Relaxed structures from a DFT study of Si on P's site at the P core of the 30° Shockley partial in GaP (F-43m)

They can include metastable forms and reference structures, such as a clean host or a free molecule. Learned potentials proposed many of the starting structures, and made any amorphous part.

The defect in the dipole's cell (Ga288P287Si, charge -1), relaxed in r2SCAN:
576
Lattice="20.6184 -18.908 0.9328 19.5518 18.908 -0.8187 0 0 15.4207" pbc="T T T"
P 12.014 9.047 -0.343
Ga 27.621 9.832 -0.275
P 16.533 5.897 -0.175
Ga 25.439 6.671 -0.196
P 18.739 9.034 -0.155
P 25.41 9.027 -0.2
Ga 14.259 9.824 -0.223
P 14.285 12.191 -0.196
P 21.067 2.741 -0.068
Ga 16.59 3.538 -0.112
Ga 23.284 3.529 -0.093
P 23.221 5.886 -0.145
Ga 18.763 6.674 -0.144
Ga 20.967 9.816 -0.15
P 20.97 12.176 -0.115
Ga 16.528 12.97 -0.124
Ga 23.192 12.963 -0.143
P 23.222 15.322 -0.07
Ga 21.176 0.383 0.044
P 16.592 15.331 -0.039
Ga 18.835 16.133 -0.014
P 12.467 -0.433 0.125
Ga 14.615 0.388 0.059
Ga 25.825 -2.747 0.229
Ga 12.472 -2.795 0.275
P 28.167 -6.669 0.389
P 10.337 -3.755 0.449
P 30.425 -3.449 0.388
Ga 10.321 -6.055 0.458
Ga 30.407 -5.836 0.481
P 8.071 -6.74 0.57
Ga 5.879 -2.776 0.677
Ga 32.693 -2.703 0.828
P 5.902 -0.4 0.826
Ga 3.762 0.417 0.941
P 39.64 -0.407 1.065
Ga 37.439 0.395 1.122
P 32.867 -0.358 1.231
P 4.056 2.772 1.161
Ga 6.326 3.551 1.223
P 6.381 5.914 1.326
Ga 33.163 3.599 1.444
P 33.2 5.948 1.478
Ga 8.639 6.661 1.497
P 10.979 2.689 1.614
P 30.951 2.883 1.609
Ga 28.758 6.728 1.611
P 28.743 9.072 1.632
Ga 10.893 9.86 1.559
P 9.203 -0.601 1.653
Ga 13.202 3.523 1.725
P 13.159 5.889 1.656
P 26.558 5.899 1.723
Ga 15.396 6.675 1.737
P 15.384 9.039 1.717
Ga 24.301 9.813 1.736
P 17.722 2.746 1.838
P 24.404 2.746 1.838
Ga 19.944 3.53 1.848
Ga 26.613 3.538 1.775
P 19.884 5.888 1.792
Ga 22.107 6.671 1.783
P 22.08 9.029 1.774
Ga 17.62 9.82 1.77
P 17.636 12.182 1.806
P 24.297 12.169 1.766
Ga 19.868 12.969 1.823
P 28.884 -0.393 1.881
Ga 24.532 0.387 1.935
P 19.92 15.33 1.905
Ga 22.149 16.13 1.883
P 15.656 -0.4 2.036
P 22.321 -0.404 1.972
Ga 11.29 0.356 1.992
Ga 17.861 0.39 1.993
P 18.01 -16.144 2.124
Ga 20.234 -15.346 2.093
P 20.23 -3.544 2.106
Ga 15.769 -2.759 2.132
Ga 22.453 -2.761 2.109
P 20.296 -12.984 2.167
Ga 15.862 -12.184 2.223
Ga 22.528 -12.198 2.178
P 15.866 -9.828 2.245
P 22.549 -9.835 2.204
Ga 24.784 -9.052 2.247
Ga 18.086 -9.045 2.204
P 18.065 -6.687 2.187
P 24.776 -6.689 2.22
Ga 20.287 -5.903 2.172
P 13.566 -3.561 2.216
P 26.971 -3.536 2.198
Ga 29.203 -2.711 2.239
Ga 30.938 0.624 2.242
Ga 13.608 -5.918 2.263
Ga 27.013 -5.897 2.29
Ga 9.199 -2.873 2.307
P 29.278 -9.863 2.393
Ga 11.42 -9.081 2.374
P 11.407 -6.737 2.403
P 31.532 -6.666 2.444
Ga 6.96 -5.953 2.509
P 6.979 -3.605 2.56
Ga 7.235 0.376 2.638
Ga 33.785 -5.911 2.653
P 33.838 -3.549 2.737
Ga 36.104 -2.778 2.829
P 2.723 -0.409 2.87
Ga 0.53 0.402 2.925
P 36.337 -0.419 3.032
Ga 34.144 0.36 3.129
P 7.492 2.709 3.137
P 34.247 2.75 3.329
Ga 32.097 6.716 3.427
Ga 9.772 3.438 3.464
Ga 29.885 3.693 3.548
P 9.772 5.833 3.457
P 29.857 6.016 3.539
P 12.013 9.042 3.513
Ga 12.009 6.66 3.558
Ga 14.255 9.826 3.633
Ga 27.633 9.836 3.577
P 14.347 2.739 3.697
P 27.725 2.755 3.696
Ga 16.582 3.527 3.746
P 16.526 5.888 3.68
P 23.229 5.89 3.708
Ga 18.758 6.671 3.712
Ga 25.446 6.682 3.656
P 18.74 9.032 3.699
P 25.417 9.039 3.653
Ga 20.969 9.818 3.705
P 14.277 12.195 3.661
P 20.981 12.18 3.739
Ga 16.52 12.97 3.735
Ga 23.207 12.971 3.71
Ga 27.799 0.373 3.824
P 21.073 2.744 3.784
Ga 23.287 3.531 3.76
P 16.575 15.331 3.825
P 23.259 15.335 3.782
Ga 18.815 16.129 3.845
P 19.005 -0.402 3.911
P 25.603 -0.405 3.902
Ga 14.475 0.387 3.932
Ga 21.209 0.387 3.891
P 21.33 -16.138 4.016
Ga 23.572 -15.342 4.025
Ga 19.11 -2.76 4.025
P 12.241 -0.419 4.037
Ga 16.903 -15.35 4.069
P 16.961 -12.986 4.135
P 23.64 -12.979 4.11
Ga 19.183 -12.197 4.102
P 19.198 -9.834 4.129
Ga 21.426 -9.049 4.128
P 21.409 -6.689 4.109
Ga 16.951 -5.907 4.117
Ga 23.64 -5.908 4.133
P 16.899 -3.55 4.055
P 23.585 -3.549 4.06
Ga 12.438 -2.773 4.136
Ga 25.815 -2.756 4.092
Ga 25.883 -12.196 4.174
P 25.913 -9.828 4.191
Ga 14.758 -9.052 4.185
P 14.737 -6.699 4.174
P 28.17 -6.666 4.243
P 30.439 -3.445 4.239
P 12.548 -9.852 4.269
Ga 28.159 -9.046 4.293
Ga 10.265 -5.904 4.316
Ga 30.411 -5.833 4.334
P 10.223 -3.521 4.326
P 8.062 -6.72 4.425
Ga 5.941 -2.787 4.532
P 6.178 -0.419 4.637
Ga 32.73 -2.734 4.671
Ga 31.008 0.623 4.722
Ga 3.939 0.394 4.756
P 39.574 -0.409 4.938
Ga 37.376 0.397 5.007
P 4.088 2.76 5.005
P 33.057 -0.414 5.076
Ga 6.349 3.53 5.06
P 6.392 5.899 5.167
Ga 33.185 3.604 5.279
P 33.209 5.95 5.334
Ga 8.643 6.659 5.347
P 30.988 2.867 5.426
Ga 10.892 9.86 5.413
P 10.938 2.669 5.498
P 13.147 5.873 5.516
Ga 28.754 6.736 5.49
P 28.741 9.078 5.495
Ga 13.188 3.501 5.593
Ga 26.605 3.543 5.611
P 19.885 5.888 5.645
P 26.554 5.904 5.578
Ga 15.389 6.666 5.592
Ga 22.108 6.669 5.635
P 15.381 9.031 5.57
P 22.078 9.027 5.628
Ga 17.619 9.815 5.623
Ga 24.3 9.808 5.592
P 24.29 12.163 5.627
P 29.063 -0.342 5.726
P 17.727 2.746 5.69
P 24.397 2.746 5.694
Ga 19.949 3.529 5.701
P 17.639 12.177 5.656
Ga 19.871 12.968 5.674
P 19.925 15.33 5.75
Ga 22.154 16.135 5.726
P 15.674 -0.407 5.831
P 22.301 -0.406 5.843
Ga 17.875 0.39 5.812
Ga 24.502 0.387 5.816
P 17.995 -16.142 5.984
Ga 20.223 -15.343 5.952
P 20.29 -12.981 6.024
Ga 22.522 -12.191 6.035
P 18.065 -6.687 6.048
Ga 20.287 -5.904 6.031
P 13.576 -3.57 6.042
P 20.228 -3.546 5.968
Ga 15.778 -2.765 5.971
Ga 22.45 -2.762 5.968
Ga 11.175 0.358 6.036
Ga 15.868 -12.181 6.078
P 15.869 -9.826 6.105
P 22.548 -9.828 6.06
Ga 18.088 -9.044 6.062
Ga 24.786 -9.044 6.106
P 24.783 -6.68 6.076
Ga 13.617 -5.927 6.103
Ga 27.022 -5.884 6.143
P 26.993 -3.518 6.051
Ga 29.232 -2.678 6.087
P 29.279 -9.865 6.245
Ga 11.42 -9.083 6.195
P 11.409 -6.737 6.191
P 31.529 -6.666 6.3
Ga 6.954 -5.97 6.378
Ga 9.162 -2.893 6.372
Ga 33.78 -5.91 6.518
P 6.95 -3.624 6.456
P 33.825 -3.546 6.616
Ga 36.087 -2.767 6.696
P 2.761 -0.401 6.656
Ga 0.559 0.402 6.729
Ga 7.079 0.403 6.686
P 36.263 -0.404 6.928
P 7.46 2.736 7.015
P 9.155 -0.6 7.066
Ga 34.054 0.418 7.051
P 34.234 2.782 7.196
Ga 9.757 3.458 7.346
P 9.764 5.845 7.316
Ga 32.09 6.721 7.279
Ga 29.892 3.59 7.383
P 29.873 5.947 7.385
Ga 12.007 6.664 7.416
P 12.013 9.044 7.367
Ga 27.622 9.83 7.435
P 27.707 2.772 7.541
P 16.532 5.895 7.535
Ga 25.44 6.672 7.514
P 25.411 9.029 7.51
Ga 14.258 9.822 7.487
P 14.284 12.189 7.513
Ga 27.877 0.419 7.618
P 14.37 2.74 7.552
P 21.069 2.742 7.642
Ga 16.594 3.537 7.598
Ga 23.285 3.529 7.617
P 23.222 5.887 7.565
Ga 18.763 6.674 7.566
P 18.739 9.033 7.555
Ga 20.967 9.815 7.561
P 20.969 12.175 7.595
Ga 16.527 12.969 7.586
Ga 23.192 12.96 7.569
P 23.213 15.319 7.641
P 25.663 -0.393 7.729
P 16.591 15.33 7.67
Ga 18.833 16.132 7.695
P 12.468 -0.444 7.848
P 18.967 -0.4 7.772
Ga 14.623 0.393 7.761
Ga 21.179 0.384 7.754
P 21.34 -16.139 7.861
Ga 16.901 -15.346 7.931
Ga 23.582 -15.345 7.87
P 16.884 -3.545 7.913
P 23.594 -3.542 7.913
Ga 19.099 -2.758 7.882
Ga 25.825 -2.746 7.94
P 16.96 -12.983 7.993
P 23.643 -12.983 7.956
Ga 19.183 -12.195 7.96
Ga 25.889 -12.21 8.022
P 19.201 -9.833 7.985
P 25.915 -9.839 8.042
Ga 14.748 -9.051 8.041
Ga 21.428 -9.047 7.985
P 14.724 -6.694 8.032
P 21.414 -6.686 7.964
Ga 16.941 -5.904 7.973
Ga 23.645 -5.902 7.987
Ga 12.493 -2.811 7.987
P 12.529 -9.834 8.121
Ga 28.157 -9.049 8.147
P 28.166 -6.67 8.099
P 30.424 -3.449 8.098
Ga 10.319 -6.063 8.161
Ga 30.406 -5.836 8.191
P 10.347 -3.749 8.165
P 8.07 -6.738 8.282
Ga 5.868 -2.791 8.402
Ga 32.693 -2.703 8.538
P 5.907 -0.413 8.538
Ga 3.758 0.421 8.644
P 39.634 -0.407 8.771
Ga 37.434 0.395 8.83
P 32.866 -0.358 8.942
P 4.06 2.772 8.871
Ga 6.335 3.537 8.939
P 6.384 5.904 9.032
Ga 33.162 3.599 9.155
P 33.2 5.948 9.189
Ga 8.639 6.663 9.21
P 9.213 -0.608 9.333
P 10.983 2.695 9.334
P 30.951 2.882 9.32
Ga 28.758 6.727 9.32
P 28.743 9.071 9.341
Ga 10.892 9.86 9.269
Ga 13.211 3.527 9.443
P 13.16 5.892 9.368
P 26.558 5.899 9.433
Ga 15.398 6.676 9.448
P 15.384 9.039 9.428
Ga 24.301 9.812 9.448
P 17.724 2.747 9.548
P 24.404 2.746 9.548
Ga 26.613 3.538 9.486
P 19.884 5.888 9.502
Ga 22.107 6.671 9.493
P 22.08 9.029 9.484
Ga 17.62 9.82 9.48
P 17.635 12.181 9.515
P 24.296 12.169 9.478
Ga 19.867 12.968 9.534
P 28.884 -0.393 9.592
Ga 24.532 0.387 9.646
Ga 19.946 3.53 9.558
P 19.916 15.329 9.615
Ga 22.145 16.129 9.598
P 15.654 -0.399 9.74
P 22.321 -0.404 9.683
Ga 11.308 0.368 9.709
Ga 17.86 0.391 9.698
P 18.009 -16.144 9.834
Ga 20.232 -15.345 9.803
P 20.231 -3.544 9.818
Ga 15.774 -2.759 9.841
Ga 22.454 -2.76 9.82
P 20.295 -12.983 9.877
Ga 15.862 -12.184 9.934
Ga 22.527 -12.197 9.888
P 22.548 -9.834 9.914
Ga 18.086 -9.045 9.915
P 18.065 -6.687 9.898
P 24.775 -6.688 9.931
Ga 20.287 -5.903 9.883
P 13.572 -3.562 9.932
P 26.971 -3.536 9.909
Ga 29.203 -2.711 9.949
P 15.867 -9.828 9.957
Ga 24.784 -9.051 9.957
Ga 13.611 -5.921 9.972
Ga 27.012 -5.897 10
Ga 9.198 -2.901 10.025
Ga 30.938 0.624 9.953
P 29.277 -9.862 10.101
Ga 11.422 -9.084 10.078
P 11.409 -6.74 10.103
P 31.532 -6.666 10.153
Ga 6.96 -5.958 10.226
P 6.975 -3.607 10.278
Ga 33.785 -5.911 10.363
P 33.838 -3.549 10.447
Ga 7.205 0.384 10.357
Ga 36.104 -2.778 10.539
P 2.716 -0.409 10.569
Ga 0.525 0.402 10.627
P 36.336 -0.419 10.742
Ga 34.144 0.36 10.839
P 7.504 2.709 10.854
P 34.247 2.751 11.039
Ga 32.096 6.718 11.137
Ga 9.791 3.45 11.197
P 9.773 5.842 11.166
P 29.857 6.016 11.25
P 12.014 9.047 11.222
Ga 29.885 3.694 11.259
Ga 12.012 6.666 11.272
Ga 14.257 9.829 11.344
Ga 27.632 9.834 11.287
P 14.353 2.744 11.411
P 27.725 2.756 11.407
P 16.528 5.891 11.391
P 23.228 5.889 11.418
Ga 18.76 6.672 11.422
Ga 25.445 6.68 11.366
P 18.74 9.033 11.409
P 25.416 9.036 11.364
Ga 20.969 9.818 11.416
P 14.278 12.197 11.371
P 20.979 12.18 11.449
Ga 16.521 12.971 11.446
Ga 23.205 12.97 11.424
Ga 27.799 0.373 11.535
P 21.072 2.744 11.495
Ga 16.586 3.529 11.456
Ga 23.286 3.53 11.47
P 16.575 15.332 11.536
P 23.257 15.334 11.493
P 19.001 -0.402 11.62
P 25.603 -0.405 11.613
Ga 14.472 0.389 11.636
Ga 21.206 0.386 11.601
Ga 18.815 16.13 11.556
P 21.33 -16.138 11.724
Ga 23.571 -15.341 11.738
Ga 19.109 -2.759 11.736
P 12.245 -0.409 11.747
Ga 16.902 -15.35 11.779
P 16.961 -12.985 11.846
P 23.639 -12.979 11.818
Ga 19.183 -12.196 11.813
P 19.197 -9.834 11.84
Ga 21.425 -9.049 11.839
P 21.409 -6.689 11.82
Ga 16.949 -5.905 11.827
Ga 23.64 -5.908 11.844
P 16.897 -3.548 11.767
P 23.585 -3.549 11.771
Ga 12.429 -2.767 11.845
Ga 25.815 -2.755 11.803
Ga 25.883 -12.196 11.881
P 25.913 -9.829 11.897
Ga 14.757 -9.051 11.896
P 14.736 -6.697 11.886
P 30.44 -3.444 11.949
P 12.546 -9.849 11.978
Ga 28.159 -9.045 12.004
P 28.17 -6.666 11.953
Ga 10.267 -5.913 12.017
Ga 30.412 -5.832 12.044
P 10.227 -3.543 12.03
P 8.063 -6.725 12.138
Ga 5.939 -2.784 12.261
P 6.148 -0.414 12.344
Ga 32.73 -2.734 12.381
Ga 31.008 0.623 12.433
Ga 3.924 0.396 12.455
P 39.576 -0.408 12.646
Ga 37.378 0.397 12.716
P 4.085 2.761 12.714
P 33.058 -0.414 12.787
Ga 6.345 3.535 12.776
P 6.391 5.906 12.871
Ga 33.185 3.606 12.99
P 33.208 5.953 13.045
P 30.988 2.868 13.137
Ga 8.644 6.662 13.059
Ga 10.893 9.862 13.124
P 10.967 2.697 13.199
P 13.158 5.891 13.227
Ga 28.753 6.737 13.201
P 28.741 9.078 13.205
Ga 13.194 3.523 13.302
Ga 26.604 3.543 13.322
P 26.554 5.903 13.288
Ga 15.396 6.677 13.303
Ga 22.106 6.667 13.346
P 15.385 9.04 13.281
P 22.075 9.023 13.339
Ga 17.622 9.82 13.334
Ga 24.295 9.803 13.303
P 24.284 12.154 13.338
P 29.063 -0.342 13.437
P 17.726 2.746 13.401
P 24.396 2.746 13.405
Ga 19.947 3.528 13.412
P 19.883 5.886 13.356
P 17.64 12.181 13.367
Ga 19.872 12.97 13.385
Ga 22.156 16.137 13.438
P 15.668 -0.404 13.541
Ga 17.869 0.389 13.522
Ga 24.5 0.387 13.526
P 19.926 15.331 13.46
P 22.298 -0.406 13.553
P 17.996 -16.142 13.694
Ga 20.223 -15.344 13.662
P 20.291 -12.982 13.734
Ga 22.523 -12.191 13.745
Ga 20.285 -5.904 13.741
P 20.226 -3.545 13.678
Ga 15.768 -2.761 13.681
Ga 22.448 -2.762 13.679
Ga 11.12 0.362 13.721
Ga 15.868 -12.18 13.789
P 15.868 -9.825 13.816
P 22.549 -9.829 13.77
Ga 18.087 -9.043 13.773
Ga 24.786 -9.045 13.815
P 18.063 -6.686 13.758
P 24.783 -6.68 13.786
Ga 13.61 -5.92 13.813
P 13.568 -3.564 13.754
P 26.994 -3.518 13.761
Ga 29.233 -2.678 13.797
Ga 11.419 -9.079 13.905
P 11.406 -6.736 13.902
Ga 27.023 -5.884 13.854
P 29.279 -9.863 13.955
P 31.529 -6.664 14.01
Ga 6.944 -5.973 14.089
Ga 9.166 -2.859 14.065
Ga 33.78 -5.908 14.229
P 6.959 -3.642 14.163
P 33.826 -3.545 14.326
Ga 36.088 -2.767 14.407
P 2.761 -0.399 14.367
Ga 0.561 0.401 14.44
Ga 7.089 0.412 14.386
P 36.267 -0.403 14.64
Si 9.157 -0.584 14.727
P 7.439 2.756 14.727
Ga 34.057 0.419 14.762
P 34.235 2.783 14.906
Ga 9.746 3.452 15.037
P 9.764 5.845 15.026
Ga 32.089 6.724 14.99
Ga 29.892 3.591 15.093
P 29.872 5.948 15.096
Ga 12.005 6.667 15.125
Ga 27.876 0.419 15.328
P 14.371 2.74 15.261
P 27.707 2.772 15.252
P 25.663 -0.393 15.439
P 18.963 -0.4 15.483
P 21.339 -16.139 15.571
Ga 16.902 -15.346 15.642
Ga 23.581 -15.346 15.581
P 16.879 -3.543 15.623
P 23.594 -3.543 15.623
Ga 19.095 -2.757 15.592
P 16.961 -12.983 15.704
P 23.644 -12.982 15.666
Ga 19.183 -12.195 15.671
Ga 25.89 -12.209 15.73
P 19.201 -9.833 15.695
Ga 21.428 -9.048 15.695
P 14.72 -6.691 15.743
P 21.414 -6.687 15.674
Ga 16.937 -5.902 15.684
Ga 23.645 -5.903 15.697
P 12.526 -9.83 15.834
P 25.915 -9.837 15.752
Ga 14.746 -9.048 15.752
Ga 28.158 -9.049 15.858
